tetragonal ordered HgSn<sub>0.5</sub>Si<sub>0.5</sub>As<sub>2</sub>(102) surface in I-4, tetragonal; DFT-r2SCAN; E<sub>surf</sub>: 0.51 J/m²
NaNi4H8 in C2/m, (11-2) surface, no spin; DFT-r2SCAN; E<sub>surf</sub>: 0.48 J/m²
monoclinic P<sub>2</sub>H(401) surface in C2/m, monoclinic; r2SCAN+rVV10; E<sub>surf</sub>: 0.20 J/m²
AgCdGaTe3 in Cc, (22-1) surface; r2SCAN+rVV10; E<sub>surf</sub>: 0.43 J/m²
CsCl-type CsBr(110) surface; DFT-r2SCAN; E<sub>surf</sub>: 0.17 J/m²
orthorhombic hafnium germanide (HfGe) in Cmcm, orthorhombic, (111) slab; DFT-r2SCAN; E<sub>surf</sub>: 1.11 J/m²
tetragonal ordered Cd<sub>0.5</sub>Zn<sub>0.5</sub>SiAs<sub>2</sub>(110) surface in I-4, tetragonal; r2SCAN+rVV10; E<sub>surf</sub>: 0.82 J/m²
cubic indium oxide (In<sub>3</sub>O<sub>4</sub>) in Fd-3m, cubic, (100) slab; DFT-r2SCAN; E<sub>surf</sub>: 0.52 J/m²
tetragonal ordered Hg<sub>0.5</sub>Cd<sub>0.25</sub>Zn<sub>0.25</sub>S(001) surface in I-42m, tetragonal; r2SCAN+rVV10; E<sub>surf</sub>: 0.37 J/m²
orthorhombic CaFeOSe(011) surface in Pnma, orthorhombic; DFT-r2SCAN; E<sub>surf</sub>: 0.65 J/m²
tetragonal intermetallic Mn<sub>4</sub>Co<sub>5</sub>Ga(001) surface in P4/mmm, tetragonal; DFT-r2SCAN; E<sub>surf</sub>: 2.01 J/m²
tetragonal Cu<sub>2</sub>HgSiSe<sub>4</sub>(001) surface in I-42m, tetragonal; r2SCAN+rVV10; E<sub>surf</sub>: 0.43 J/m²
orthorhombic copper manganese sulfide (Cu<sub>2</sub>MnS<sub>3</sub>) in Fdd2, orthorhombic, (111) slab; DFT-r2SCAN; E<sub>surf</sub>: 0.51 J/m²
HfCu4Cd in F-43m, (110) surface; DFT-r2SCAN; E<sub>surf</sub>: 1.85 J/m²
orthorhombic tantalum niobium boride (TaNbB) in Cmcm, orthorhombic, (101) slab; r2SCAN+rVV10; E<sub>surf</sub>: 3.16 J/m²
Li5MgIn2 in R-3m, (0001) surface; DFT-r2SCAN; E<sub>surf</sub>: 0.64 J/m²
monoclinic gadolinium niobium oxide (GdNbO<sub>4</sub>) in C2/c, monoclinic, (010) slab; DFT-r2SCAN; E<sub>surf</sub>: 0.79 J/m²
MgZnO2 in I-42d, (110) surface; DFT-r2SCAN; E<sub>surf</sub>: 1.34 J/m²
orthorhombic LaPS(100) surface in Pnma, orthorhombic; DFT-r2SCAN; E<sub>surf</sub>: 0.68 J/m²
tetragonal scandium hafnium antimonide (ScHf<sub>2</sub>Sb) in I-4, tetragonal, (100) slab; DFT-r2SCAN; E<sub>surf</sub>: 1.48 J/m²
Fe2Pt3Al in P4/mmm, (103) surface; DFT-r2SCAN; E<sub>surf</sub>: 1.63 J/m²
hexagonal lutetium iron boride (LuFe<sub>4</sub>B) in P6/mmm, hexagonal, (11-21) slab; DFT-r2SCAN; E<sub>surf</sub>: 2.45 J/m²
tetragonal lead telluride (PbTe<sub>2</sub>) in I4/mcm, tetragonal, (112) slab; DFT-r2SCAN; E<sub>surf</sub>: 0.18 J/m²
GdPb in P4/mmm, (101) surface; DFT-r2SCAN; E<sub>surf</sub>: 0.73 J/m²
cubic intermetallic Nb<sub>3</sub>AuZn(110) surface in P2<sub>1</sub>3, cubic; DFT-r2SCAN; E<sub>surf</sub>: 2.04 J/m²
hexagonal barium manganese bismuth oxide (Ba<sub>2</sub>Mn<sub>2</sub>Bi<sub>2</sub>O) in P6<sub>3</sub>/mmc, hexagonal, (10-14) slab; r2SCAN+rVV10; E<sub>surf</sub>: 1.00 J/m²
tetragonal intermetallic FeAu<sub>4</sub>(110) surface in I4/m, tetragonal; DFT-r2SCAN; E<sub>surf</sub>: 1.19 J/m²
hexagonal potassium zinc arsenide (KZnAs) in P6<sub>3</sub>/mmc, hexagonal, (11-23) slab; r2SCAN+rVV10; E<sub>surf</sub>: 0.62 J/m²
tetragonal yttrium nickel aluminum silicide (Y<sub>2</sub>Ni<sub>4</sub>AlSi<sub>3</sub>) in P-4m2, tetragonal, (104) slab, no spin; DFT-r2SCAN; E<sub>surf</sub>: 1.88 J/m²
monoclinic K<sub>3</sub>Sr<sub>2</sub>SbO<sub>6</sub>(10-1) surface in C2/m, monoclinic; DFT-r2SCAN; E<sub>surf</sub>: 0.52 J/m²
orthorhombic praseodymium nickel germanide (Pr<sub>2</sub>Ni<sub>3</sub>Ge<sub>5</sub>) in Ibam, orthorhombic, (021) slab, no spin; DFT-r2SCAN; E<sub>surf</sub>: 1.15 J/m²
Cu2HgSiTe3Se in Cm, (110) surface; r2SCAN+rVV10; E<sub>surf</sub>: 0.49 J/m²